Within detailed balance with unit sticking on r2SCAN+rVV10//rev-vdW-DF2, Co(iPr-dad)2 adsorbed on Co/Si-terminated CoSi2(110) (iPr-dad: 1,4-diisopropyl-1,4-diazabutadiene) (remark: the same calculation in rev-vdW-DF2 missed its lab check on binding energies) is found to have a log10 k_des (s⁻¹) at 200 °C of 2.9, a log10 k_des (s⁻¹) at 300 °C of 6.0 and a log10 k_des (s⁻¹) at 400 °C of 8.1.

Within detailed balance with unit sticking on optB88-vdW//rev-vdW-DF2, CF4(ads) on Rh(100) (remark: the same calculation in rev-vdW-DF2 missed its lab check on binding energies) is found to have a log10 k_des (s⁻¹) at 200 °C of 12.7, a log10 k_des (s⁻¹) at 300 °C of 12.9 and a log10 k_des (s⁻¹) at 400 °C of 13.0.

Al(N(CH3)2)2(acac) adsorbed on Al-terminated NiAl(100) (acac: acetylacetonate) was studied in detailed balance with unit sticking on rev-vdW-DF2 (remark: this method missed its lab check on binding energies), where its log10 k_des (s⁻¹) at 200 °C equals -21.7, its log10 k_des (s⁻¹) at 300 °C equals -14.1 and its log10 k_des (s⁻¹) at 400 °C equals -8.8.

CH2CHCHCO adsorbed on Al/Ru-terminated RuAl(110) was studied in detailed balance with unit sticking on r2SCAN+rVV10//rev-vdW-DF2 (remark: the same calculation in rev-vdW-DF2 missed its lab check on binding energies; the slab's lower magnetic state isn't used), where its log10 k_des (s⁻¹) at 200 °C equals -14.4, its log10 k_des (s⁻¹) at 300 °C equals -8.5 and its log10 k_des (s⁻¹) at 400 °C equals -4.4.

adsorbed BH2OC(CH3)(CHC(CH3)(O)) on Ir(100) was studied in detailed balance with unit sticking on optB88-vdW//rev-vdW-DF2 (remark: the same calculation in rev-vdW-DF2 missed its lab check on binding energies; a bond is so stretched that an adsorbate may be little more than its pieces; a lower, chelated state may have been missed; some starts fell apart, so it may be short-lived), where its log10 k_des (s⁻¹) at 200 °C equals -4.6, its log10 k_des (s⁻¹) at 300 °C equals -0.4 and its log10 k_des (s⁻¹) at 400 °C equals 2.4.

Within detailed balance with unit sticking on rev-vdW-DF2, Al(N(CH3)2)F2* on D0₂₃-ZrAl3(110) (Al-terminated) (remark: this method missed its lab check on binding energies) is found to have a log10 k_des (s⁻¹) at 200 °C of -9.3, a log10 k_des (s⁻¹) at 300 °C of -4.6 and a log10 k_des (s⁻¹) at 400 °C of -1.2.

c-C(CH3)(SiH3)CHCHCHCH adsorbed on HfSi(210) with Si termination (cell axes b < c < a) was studied in detailed balance with unit sticking on r2SCAN+rVV10//rev-vdW-DF2 (remark: the same calculation in rev-vdW-DF2 missed its lab check on binding energies), where its log10 k_des (s⁻¹) at 200 °C equals -3.7, its log10 k_des (s⁻¹) at 300 °C equals 0.2 and its log10 k_des (s⁻¹) at 400 °C equals 2.9.

Within detailed balance with unit sticking on optB88-vdW//rev-vdW-DF2, Al(Me-amd)I2 adsorbed on Al/Cu-terminated η2-CuAl(001) (axes b < c < a) (Me-amd: N,N'-dimethylacetamidinate) (remark: the same calculation in rev-vdW-DF2 missed its lab check on binding energies) is found to have a log10 k_des (s⁻¹) at 200 °C of -9.1, a log10 k_des (s⁻¹) at 300 °C of -3.7 and a log10 k_des (s⁻¹) at 400 °C of 0.0.